Simulation summary

compound & space group & system & method & defect formation enthalpy ΔH$_f$ [eV] \\
\hline
CaZnSi & P6$_3$/mmc & neutral V$_{\mathrm{Zn}}$, 24-atom cell, from the pure elements & PBEsol & 1.57 \\
Ti$_6$ZnTe$_2$ & P-62m & neutral Zn$_{\mathrm{Ti}}$ (11-fold site), 27-atom cell, from the pure elements & PET-MAD-S 1.6 (machine-learned potential) & 1.34 \\